Computed values

Within rev-vdW-DF2, the surface reaction MoO(NH3)(OH)(ads) → MoO(NH2)(OH)(ads) + H(ads) on the Mo/N-terminated (001) plane of β-Mo2N (remark: the barrier may be too low, as DFT didn't follow the whole path) is found to have a N-H distance in the transition state (breaking bond) of 1.50 Å, a magnitude of the transition state's imaginary frequency (rigid slab) of 1200 cm-1, a net Bader charge on the adsorbate in the transition state of -0.66 e and a zero-point correction to the forward barrier of -0.18 eV.